Q: What does rev-vdW-DF2 give for Al(N(CH3)3) adsorbed on Al/Ru-terminated RuAl(110)?
A: The shortest adsorbate-to-substrate Al–Ru bond distance is 2.38 Å, the shortest Al(adsorbate)–Al(surface) bond length is 2.76 Å, the adsorbate Al–N bond length is 2.05 Å and the r$_{max}$(C–N), adsorbate-internal bonds is 1.49 Å.